DFT results

crystal, theory, remark, "relative energy of substitutional Zn, referenced to the most stable Zn state there [eV]", "relative energy of the substitutional Zn–vacancy pair on Rh sites, referenced to the most stable Zn state there [eV]", excess energy of interstitial or interstitialcy Zn over the most favorable Zn state there [eV]
Zn migration along the Σ5 (310)[001] symmetric tilt grain boundary in fcc Rh, RPBE, the same calculation in r2SCAN missed its lab check, 0.00, 1.08, 0.59